DFT results

According to DFT (PBE), ordered InGa₀.₅Al₀.₅O₃ (Cm) has an electron effective mass of 0.20 electron masses.
According to vdW-DF-cx, an atomically thin sheet of alpha-molybdic oxide (2 ML) has an electron effective mass of 0.59 electron masses.
According to LAK, CaH2GeO4 (I-42d) has an electron effective mass of 0.42 electron masses.
According to DFT (PBE), ordered Mg₀.₂₅Cd₀.₂₅Zn₀.₅O (Pm) has an electron effective mass of 0.19 electron masses.